When As2BaGa2O7 (R32) is calculated with DFT (r2SCAN) (remark: signs depend on the cell's orientation), the Pockels coefficient (r11) is 2.22 pm/V and the Pockels coefficient (r41) is -0.28 pm/V.
When AgRhSnS4 (Imma) (at 600 K) is calculated with DFT (r2SCAN), the median free path (heat carriers) is 31 nm, the median speed (heat carriers) is 2.3 km/s and the median lifetime (heat carriers) is 11 ps.
We ran r²SCAN+rVV10 on Cl3CuK2 (Pnma) and found that its rms displacement at 298 K (K, a) is 0.144 Å, its rms displacement at 298 K (K, b) is 0.144 Å, its rms displacement at 298 K (K, c) is 0.144 Å, its rms displacement at 298 K (Cu, a) is 0.156 Å, its rms displacement at 298 K (Cu, b) is 0.166 Å and its rms displacement at 298 K (Cu, c) is 0.159 Å.
When Cu2Se2SiTe2Zn (C2) is calculated with DFT (r2SCAN), the elastic constant (C46) is 1.1 GPa.
When CaIrO6Pt (P-31c) is calculated with DFT (r2SCAN), the formation energy is -1.31 eV/atom.
We ran DFT (r2SCAN) on ordered RuSe0.5S1.5 (P21) and found that its elastic constant (C46) is 1.7 GPa.
We ran DFT (r2SCAN) on Ga4GeS7 (Pc) and found that its electron Frohlich coupling is 1.46, its electron polaron binding is 37 meV, its electron polaron mass is 0.50 m_e, its hole Frohlich coupling is 3.73, its hole polaron binding is 100 meV and its hole polaron mass is 7.2 m_e.
When O6PtTeZn (P42nm) is calculated with DFT (r2SCAN), the rms displacement along one axis at 298 K (Zn) is 0.070 Å, the rms displacement along one axis at 298 K (Pt) is 0.047 Å, the rms displacement along one axis at 298 K (Te) is 0.049 Å and the rms displacement along one axis at 298 K (O) is 0.077 Å.